Formula, Space group, Case, Functional, Remark, Result
atomic N adsorbed on α-cristobalite SiO2(101) with 4.9 Si-H per nm², -, surface concentration 0.61E14 cm-2, RPBE-D3//r2SCAN+rVV10, "not checked against measurements; at best metastable, as a reacted form is lower in r2SCAN+rVV10; a bond of the surface opens", adsorption energy E_ads (negative = exothermic) -0.60 eV; Ead referenced to 0.5 N2 4.45 eV
copper, Fm-3m, "solute Sb on the (111) surface, unreconstructed vicinal (557), step type: A (close-packed, square microfacet), terrace width: 12.4 Å, coverage: 1 Sb/7.6 Å of step", PBEsol, the same calculation in r2SCAN+rVV10 missed its lab check, "energy gain on moving from the preferred terrace site to the preferred step site (positive if more stable at the step) 0.40 eV; change in step line energy upon Sb segregation from the terrace to the step edge -53 meV/Å; log₁₀ of the step/terrace Boltzmann population ratio per site at 25 °C (lowest-energy site of each, dilute limit) 6.8; log₁₀ of the step/terrace Boltzmann population ratio per site at 200 °C (lowest-energy site of each, dilute limit) 4.3; log₁₀ of the step/terrace Boltzmann population ratio per site at 400 °C (lowest-energy site of each, dilute limit) 3.0"
the gas-phase protolysis Co(EtCp)2 + HCl → Co(EtCp)Cl + EtCpH, -, EtCpH: 1-ethylcyclopentadiene, ωB97X-D3(BJ), -, "entropy of activation at 298 K and 1 bar, quartet pathway, referenced to the separated reactants -125.1 J/(mol K); zero-point vibrational energy contribution to the activation enthalpy from separated reactants, quartet path 0.9 kJ mol⁻¹"
amorphous form of InGaZnO4, -, "Ga atom (bonded to 4 O; 3.54 Å from the defect) at an O vacancy with one H 2.1 Å away (charge -1; as H on metal; the missing O was bonded to 1 Ga and 2 Zn; the metals nearest to the vacant site are Zn at 1.4 Å, Ga at 1.6 Å, Zn at 2.8 Å, Zn at 3.4 Å and Zn at 3.6 Å)", r2SCAN, "not checked against measurements; a learned potential made the glass; metals trap two of the electrons, and in HSE06 such forms are almost never as stable as charge +1; without the cell's charged background, about 0.2 eV higher per unit of positive charge; with the core hole its sign may differ", initial-state contribution to the Ga 1s binding energy shift from the average over Ga atoms in the defect-free film -0.32 eV; initial-state Ga 1s core-level binding energy shift relative to the same atom in the defect-free structure -0.01 eV
"HfO2:Y (Pca2₁, 6.25% cation-site substitution, 1.56% of O sites vacant for charge balance)", -, "epitaxially strained to the (001) plane of the polar phase at +1% biaxial strain, in its own lowest-energy orientation, single Hf30Y2O63 SQS", HSE06 on r2SCAN+rVV10 geometries, not checked against measurements, "energy difference from the polar Pca2_1 film, E − E_film(Pca2_1) -2.9 meV per formula unit"
COOH adsorbed on Mo(321) precovered with 6.3 Br per nm², -, 1.11 nm² cell, r2SCAN+rVV10//rev-vdW-DF2, the same calculation in rev-vdW-DF2 missed its lab check on clean surfaces, "ΔE_form with H2O, CH4 and H2 gases as the energy reference 1.19 eV; ΔΔE_ads vs. clean surface (positive = weaker binding) 0.77 eV"
SiH3CH3 adsorbed on the mixed cobalt/silicon-terminated (100) face of CoSi already carrying 20.5 cobalt adatoms per square nanometer, -, simulation cell of 1.17 nm² in the surface plane, RPBE//rev-vdW-DF2, the same calculation in rev-vdW-DF2 missed its lab check on clean surfaces; a pose with a barely broken bond is lower; an adsorbed state may be short-lived; it may split as it lands, E_ads (negative if bound) -0.94 eV
Hf–N bond scission in Hf(OH)3-NHHf(OH)3 (oxidized Hf nitride surface cluster) by aqueous HF in the presence of H3O⁺, -, "microsolvated by 3 additional H2O, c(preassociated etchant) = 1 mol/L, entering ligand first adds to the metal center", LC-ωPBE-D3(BJ)/SMD//B3LYP-D4, "this method missed its lab check; the change with temperature is unreliable; the metal has fewer neighbors than in many solids, so may react far more easily than its film; the metal may hold too few waters; ωB97M-V's barriers on metals are below measured ones; forms with a further bridge, which can be much lower, were left out", common logarithm of the transition-state theory (TST) rate per bond per second with 1 molar pre-associated etchant at 80 °C 3.4